Simulation summary

Task: estimate the WC result for a 2D form of In2SeS (biaxially strained in plane by -2%).
Answer: calculated smallest valence-to-conduction band gap at the same k-point 1.784 eV

Task: estimate the r2SCAN result for SnCd3Sc2O8 (space group Cm) ([001] axis strained uniaxially by +2%).
Answer: calculated smallest valence-to-conduction band gap at the same k-point 1.627 eV